At the r²SCAN level, CuCrO(AsO4) (C2/c) shows a net magnetization of 0.25 Bohr magnetons per atom.
At the r2SCAN+U level, 4H-MnBaO2 shows a net magnetization of 0.00 Bohr magnetons per atom.
At the r²SCAN level, MoPtMgO6 (#13) shows a net magnetization of 0.00 Bohr magnetons per atom.
According to r2SCAN+rVV10, ScZn2LiS4 (#156) has a net magnetization of 0.00 Bohr magnetons per atom.
According to r2SCAN+rVV10, SnAl4Cd2GeAs8 (#111) has a net magnetization of 0.00 Bohr magnetons per atom.
At the r2SCAN+rVV10 level, SiSe (P21/c) shows a net magnetization of 0.00 Bohr magnetons per atom.
According to r2SCAN+U, MnSr4O6 (#167) has a net magnetization of 0.00 Bohr magnetons per atom.
According to r²SCAN, Y2PdAs2 (P63/mmc) has a net magnetization of 0.00 Bohr magnetons per atom.